{"formula": "MgGa2SiP4", "sg": "I-42m", "case": "(102) surface, slab: large", "xc": "r²SCAN", "ΔE_H* (functional used in this run) [eV]": -0.14}